Simulation summary

Within DFT-r2SCAN, a Zn atom (bonded to 4 O; 2.66 Å from the defect) at an O vacancy holding two H (charge 0; as two H on metals; the missing O was bonded to 4 In; nearest metals In at 2.2 Å, In at 2.3 Å, In at 2.4 Å, In at 2.8 Å and Zn at 3.0 Å) in amorphous oxide with a metal composition of In:Ga:Zn = 2:1:3 (remark: not checked against measurements; a learned potential made the glass; with the core hole its sign may differ) is found to have an initial-state contribution to the Zn 1s binding energy shift from the average over Zn atoms in the defect-free film of -0.06 eV and a defect-induced initial-state shift in the Zn 1s binding energy of the same atom of -0.06 eV.
Within DFT-r2SCAN, a Zn atom (bonded to 4 O; to 3 O without the defect; 3.39 Å from the defect) at interstitial H (charge +1; as a hydroxyl; nearest metals Zn at 2.3 Å, Ga at 2.6 Å, Ga at 2.6 Å, Zn at 2.6 Å and Zn at 2.7 Å) in amorphous oxide of Ga and Zn in the atomic ratio 1:1 (remark: not checked against measurements; a learned potential made the glass; without the cell's charged background, about 0.2 eV higher per unit of positive charge; with the core hole its sign may differ) is found to have an initial-state contribution to the Zn 1s binding energy shift from the average over Zn atoms in the defect-free film of 0.42 eV and a defect-induced initial-state shift in the Zn 1s binding energy of the same atom of -0.16 eV.
Within DFT-r2SCAN, a Zn atom (bonded to 4 O; 2.30 Å from the defect) at interstitial H (charge +1; as a hydroxyl; nearest metals Zn at 2.3 Å, Zn at 2.3 Å, Zn at 2.5 Å, Zn at 2.6 Å and Zn at 2.6 Å) in amorphous oxide of Ga and Zn in the atomic ratio 1:5 (remark: not checked against measurements; a learned potential made the glass; without the cell's charged background, about 0.2 eV higher per unit of positive charge; with the core hole its sign may differ) is found to have an initial-state contribution to the Zn 1s binding energy shift from the average over Zn atoms in the defect-free film of -0.05 eV and a defect-induced initial-state shift in the Zn 1s binding energy of the same atom of 0.27 eV.
Within DFT-r2SCAN, a Zn atom (neighbours O at 1.95, 1.98 and 1.99 Å; H at 1.61 Å; nearest metal Zn at 2.82 Å; 1.61 Å from the defect) at interstitial H (charge -1; as H on metal; nearest metals Zn at 1.6 Å, Zn at 1.7 Å, Zn at 2.4 Å, Zn at 2.5 Å and In at 3.1 Å) in amorphous In-Zn oxide (In:Zn = 1:5) (remark: not checked against measurements; a learned potential made the glass; usually not the lowest form at this charge; without the cell's charged background, about 0.2 eV higher per unit of positive charge; with the core hole its sign may differ) is found to have an initial-state contribution to the Zn 1s binding energy shift from the average over Zn atoms in the defect-free film of 0.23 eV and a defect-induced initial-state shift in the Zn 1s binding energy of the same atom of -0.10 eV.
A Zn atom (bonded to 4 O; 2.71 Å from the defect) at an O vacancy (charge +2; the missing O was bonded to 1 In and 3 Zn; nearest metals Zn at 2.3 Å, In at 2.3 Å, Zn at 2.6 Å, Zn at 2.7 Å and Zn at 2.7 Å) in amorphous oxide of In and Zn in the atomic ratio 1:3 was studied in DFT-r2SCAN (remark: not checked against measurements; a learned potential made the glass; without the cell's charged background, about 0.2 eV higher per unit of positive charge; with the core hole its sign may differ), where its initial-state contribution to the Zn 1s binding energy shift from the average over Zn atoms in the defect-free film equals 0.15 eV and its defect-induced initial-state shift in the Zn 1s binding energy of the same atom equals 0.30 eV.
A Zn atom (bonded to 4 O; 2.42 Å from the defect) at an O vacancy holding two H (charge +2; as one H on metal and a hydroxyl; the missing O was bonded to 1 Ga and 3 Zn; nearest metals Zn at 1.7 Å, Zn at 2.0 Å, Zn at 2.9 Å, Ga at 3.0 Å and Zn at 3.1 Å) in amorphous oxide of Ga and Zn in the atomic ratio 1:2 was studied in DFT-r2SCAN (remark: not checked against measurements; a learned potential made the glass; includes a lasting rearrangement of the glass; without the cell's charged background, about 0.2 eV higher per unit of positive charge; with the core hole its sign may differ), where its initial-state contribution to the Zn 1s binding energy shift from the average over Zn atoms in the defect-free film equals 0.01 eV and its defect-induced initial-state shift in the Zn 1s binding energy of the same atom equals 0.37 eV.